Computed values

NbN [P63/mmc], on the lattice of HfN; DFT (PBEsol) (remark: without LO-TO splitting); highest-frequency Γ mode without LO–TO splitting: 609 cm-1
HfO2 [P42/nmc]; r2SCAN+rVV10; calculated energy band gap: 5.26 eV [experimental value: HfO2 (phase not stated): band gap = 5.68 eV]
Na2NiSi2O6 [Fdd2]; DFT (r2SCAN); net spin moment: 0.18 Bohr magnetons per atom
GeSi3 [R3m], -2.4% biaxial strain in the (0001) plane; DFT (PBEsol); softest optical mode frequency at q = 0 (negative if unstable): 87.50 cm-1